Computed values

At the PET-OMAD-S (machine-learned potential) level, CsGeBiBr₆ in P312 shows a lowest optical phonon frequency at Γ (imaginary shown as negative) of 18.58 cm-1.

At the PET-OMAD-S (machine-learned potential) level, Zr₇Mo in P4/mmm shows a lowest optical phonon frequency at Γ (imaginary shown as negative) of 63.47 cm-1.

According to LDA, In2GaPSb2 in I-4m2 has a lowest optical phonon frequency at Γ (imaginary shown as negative) of 44.01 cm-1.

At the PET-MAD-S 1.6 (machine-learned potential) level, In₄Ga₂Sb₃As₃ in P4̄m2 shows a lowest optical phonon frequency at Γ (imaginary shown as negative) of 35.56 cm-1.

At the PET-OMat-S (machine-learned potential) level, Ca₃W₂N₆ in I4/mmm shows a lowest optical phonon frequency at Γ (imaginary shown as negative) of -100.4 cm-1.

According to HSE06, SrMoFeP₂ in I4̄m2 has a lowest optical phonon frequency at Γ (imaginary shown as negative) of 91.81 cm-1.

According to SevenNet-0 (machine-learned potential), GdNdO2 in R-3m has a lowest optical phonon frequency at Γ (imaginary shown as negative) of 86.48 cm-1.

According to HSE06, Li3ScAs2 in P-3m1 has a lowest optical phonon frequency at Γ (imaginary shown as negative) of 136.2 cm-1.

At the PBEsol level, Pd₃In in Fm3̄m shows a lowest optical phonon frequency at Γ (imaginary shown as negative) of 130.5 cm-1.

According to PET-OMat-S (machine-learned potential), La2N in P63mc has a lowest optical phonon frequency at Γ (imaginary shown as negative) of -50.69 cm-1.

According to rVV10, C₆Cl₂N₂S₄ in P2₁/c (at 8 GPa) has a lowest optical phonon frequency at Γ (imaginary shown as negative) of 46.47 cm-1.

According to PET-MAD-S 1.6 (machine-learned potential), FrNa₂Ag₃Sb₂ in R3̄m has a lowest optical phonon frequency at Γ (imaginary shown as negative) of 44.61 cm-1.

At the PET-OMat-S (machine-learned potential) level, PtNi₈CuSn₂ in P3m1 shows a lowest optical phonon frequency at Γ (imaginary shown as negative) of 42.75 cm-1.

At the HSE06 level, LaGa2 in P6/mmm (+1% uniaxial strain along [1-100]) shows a lowest optical phonon frequency at Γ (imaginary shown as negative) of 61.90 cm-1.

At the PET-OMat-S (machine-learned potential) level, CaZnTeSO₈ in P3m1 shows a lowest optical phonon frequency at Γ (imaginary shown as negative) of -151.7 cm-1.

According to PBEsol, Rh₅Ni in P3̄m1 has a lowest optical phonon frequency at Γ (imaginary shown as negative) of 73.57 cm-1.